Calculated properties

O vacancy with 2 N in place of 2 O beside it near the interface of amorphous Al2O3 on β-Ga2O3(-201), a-Al2O3 side of interface 1, d = 1.1 Å | r2SCAN (remark: one site in one model; involves a charge at which two N have bonded as N2 or its anion; the defect moves or rebonds away from this site; includes a wider rearrangement of the stack; the same calculation in HSE06 missed its lab check) | Fermi-level position of the +2/0 charge-state crossover above the β-Ga2O3 VBM: 2.33 eV
an O vacancy with added NH near the interface of amorphous SiO2 on β-Ga2O3(-201), 1.0 Å into the β-Ga2O3 from interface 1 | TASK (remark: one site in one model; a metastable level in HSE06; the passivant doesn't stay bonded at the defect; includes a wider rearrangement of the stack; an unsure charge correction; the same calculation in HSE06 missed its lab check) | Fermi-level position of the +6/+5 charge-state crossover above the β-Ga2O3 VBM: 1.23 eV | Fermi-level position of the +5/+4 charge-state crossover above the β-Ga2O3 VBM: 2.34 eV